Calculated properties

Ba4H4AtCl3 in I4mm
functional: optB88-vdW
energy relative to the composition-weighted average of BaHAt and BaHCl in their P4/nmm forms: 44.83 meV per atom